Computed values

Crystal, Symmetry, System, Method, Remark, Result, measured
CrVO2(OH)2(111) surface, "P2_1/c, no. 14", -, r2SCAN+rVV10, -, specific surface energy 1.50 J/m2, -
TlGa13Te20, "R3, no. 146", -, hybrid DFT (HSE06), -, calculated VBM–CBM gap 1.17 eV, -
SnBi3Sb6, "R3m, no. 160", -, optB88-vdW, -, volume per atom 33.3 A^3/atom, -
TaW4SiB2, "I4/mcm, no. 140", -, DFT (r2SCAN), with spin-orbit coupling, energy relative to competing phases 31 meV per atom, -
BiGaSe2, "R-3m, no. 166", -, r2SCAN+rVV10, -, K0 64 GPa, -
AgMg2GaSe4, Pmn21, -, HSE06+D3, -, volume per atom 24.7 A^3/atom, -
delafossite CuAlO2, "R-3m, no. 166", temperature: 300, Boltzmann equation in r2SCAN, -, average phonon linewidth-to-frequency ratio at 300 K from the Boltzmann transport equation with r2SCAN 1.95 %; coherence fraction κC/(κP + κC) at 300 K from r2SCAN BTE calculations 0.25 %, -
Ra4ZrTi2SnO12, "R3m, no. 160", -, G0W0 with spin-orbit coupling, -, calculated VBM–CBM gap 4.19 eV, -
Ti2NbH7, "P-3m1, no. 164", -, "a learned potential, harmonic, on a structure that the potential relaxed and DFT didn't", -, "lowest zone-center optical phonon frequency (MLIP, imaginary shown as negative) 135 cm-1; highest zone-centre mode wavenumber from an ML force field neglecting LO/TO splitting 1549 cm-1; minimum phonon frequency over cell-doubling q-points with a machine-learned interatomic potential (negative values denote imaginary frequencies) -48 cm-1; wavenumber of the largest imaginary mode from a machine-learned force field (written as negative, 0 if absent) -48 cm-1; highest phonon wavenumber calculated with a machine-learning force field 1581 cm-1", -
Sb4As2Te3, "P-3m1, no. 164", -, r2SCAN+D4, -, E_f -0.04 eV atom⁻¹, -
Cs3AsTe3, C2/c, (20-1) surface, r2SCAN+rVV10, -, specific surface energy 0.26 J/m2, -
CsHgGaSe3, "C2/c, no. 15", -, r2SCAN+rVV10, -, volumetric mass density 5.75 g cm⁻³; energy relative to competing phases 16 meV per atom; E_coh 2.95 eV atom⁻¹, -
Ti3O(01-12) surface, "R-3c, no. 167", -, DFT (r2SCAN), -, electron work function 3.79 eV, -
TlYTe4, "P4/nbm, no. 125", -, r2SCAN+rVV10, -, energy separation between the highest and second-highest valence bands at the VBM k-point 0.80 eV; minimum VB1–VB2 splitting over states near the VBM 0.73 eV; splitting between the spin-up and spin-down valence band maxima 0.00 eV, -
LiVRhIn, "F-43m, no. 216", -, DFT (r2SCAN), -, net spin moment 0.00 Bohr magnetons per atom, -
AgAu4I4Cl, "I2_12_12_1, no. 24", -, HSEsol, -, calculated smallest direct gap 2.57 eV; calculated SOC-corrected band gap 2.31 eV; volumetric mass density 6.47 g cm⁻³; energy relative to competing phases 30 meV per atom, -
Na2LiAgAu2Se3, "C2/m, no. 12", -, r2SCANh, -, volume per atom 25.2 A^3/atom, -
Cs2KBa2W2O8(AsO4), P-1, -, r2SCAN0, -, calculated smallest direct gap 6.46 eV; volumetric mass density 4.78 g cm⁻³; energy relative to competing phases 30 meV per atom, -
ZnIn2SnP4, "I-42m, no. 121", -, G0W0 with spin-orbit coupling, -, calculated VBM–CBM gap 1.50 eV, -
B-type Y2O3, -, -, DFT (r2SCAN), -, E_f -3.84 eV atom⁻¹, Y2O3 (C): formation enthalpy = -1905.3 kJ/mol (298 K)
natrotantite (Na2Ta4O11), -, -, r2SCAN+U, -, E_f -3.09 eV atom⁻¹, -
YZr2Co2NiSb3, P3m1, -, hybrid DFT (HSE06), -, calculated smallest direct gap 1.22 eV, -
Zr3BN, Cmcm, -, anisotropic Eliashberg theory in r2SCAN, -, "anisotropic Eliashberg Tc (r2SCAN, with any spin-orbit correction) 2.0 K", -
Hf2CCl2, "P-3m1, no. 164", -, DFT (r2SCAN), -, K0 42 GPa, -